Simulation summary

When a Li<sub>4</sub>CaN<sub>2</sub>(110) slab (space group I4<sub>1</sub>/amd) (film 5.3 angstroms in thickness) is calculated with PBE+D3, the E<sub>vac</sub> − E<sub>F</sub> is 2.5 eV.

When an oxygen dopant on a nitrogen site (next to 6 Ti) in Ti<sub>3</sub>InN<sub>4</sub> (space group Pm-3m) (1 of 16 replaced) is calculated with PBEsol, the density of states within about 0.4 eV of the Fermi energy is 0.386 states/eV per atom.

When a bismuth dopant on a selenium site in HfSeTe (space group P3m1) (1 of 9 replaced) is calculated with PBE+D3(BJ), the density of states within about 0.4 eV of the Fermi energy is 0.297 states/eV per atom.

When a hexagonal tungsten silicide(0001) slab (film 13.3 angstroms in thickness) is calculated with LDA (remark: doubtful: it includes the strain energy of another functional's geometry), the specific surface energy is 2.3 J/m².

We ran PBEsol on the (100) surface of Th2S3-type Ti2O3 (space group Pnma) (15.6 Å film) and found that its specific surface energy is 1.6 J/m².

We ran PBEsol on ordered AlP<sub>0.4</sub>As<sub>0.6</sub> (space group Cm) and found that its direction-averaged hole mass m<sub>h</sub> (harmonic mean) is 0.279 m₀.

We ran PBEsol on the (100) surface of Ti2GeSi3 (space group C2) (8.4 Å film) and found that its ⟨d<sub>NN</sub>⟩ is 2.535 Å, its distance between the top and bottom atomic planes of the slab is 6.456 Å and its shortest interatomic distance is 2.490 Å.

We ran PBE on VMoNi<sub>4</sub> (space group C2/m) and found that its ΔE<sub>f</sub> is -0.2 eV atom⁻¹.

When the (010) surface of SnGe2N4 (space group P21/m) (6.4 Å film) is calculated with PBE, the ⟨d<sub>NN</sub>⟩ is 1.849 Å, the distance between the top and bottom atomic planes of the slab is 5.497 Å and the shortest interatomic distance is 1.762 Å.

We ran LDA on NbSTe (space group R3m) (remark: doubtful: it includes the strain energy of another functional's geometry) and found that its ΔE<sub>f</sub> is -0.8 eV atom⁻¹.

When a KSbS<sub>2</sub>(001) slab (space group C2/c) (film 5.9 angstroms in thickness) is calculated with PBEsol, the ionization potential (IP) is 4.8 eV.

We ran LDA (VWN) on a 2D sheet of ZrTe<sub>2</sub> (zirconium(IV) telluride) (space group P-3m1) (3L) and found that its density of states within about 0.2 eV of the Fermi energy is 0.335 states/eV per atom.